Computed values

- TaVIr2 (space group I4/mmm): RPA@r2SCAN total energy with respect to the P4/mmm configuration with 0% unlike-atom pairs -9.540 meV atom⁻¹